Calculated properties

According to HSE06, Ca3 Mn2 O9 W1 [P2$_{1}$/c] has a calculated E$_{gap}$ of 1.20 eV.
According to r²SCAN, O5 Ru1 Sr2 [Pnma] has a largest spin magnetic moment in an atom-centered sphere of 0.93 Bohr magnetons and a relative energy of the lowest-lying non-altermagnetic spin structure (lowest altermagnet taken as zero) of -13 meV per magnetic atom.